DFT results

Task: estimate the DFT-PBE result for Cr₂WMoN₄ (space group P3m1).
Answer: lattice constant a 2.799 Å, unit cell dimension c 10.90 Å, calculated density 9.877 g/cm^3, ⟨dNN⟩ 2.087 Å, shortest center-to-vertex distance in the W coordination polyhedron 2.119 Å and maximum first-shell bond length around tungsten 2.122 Å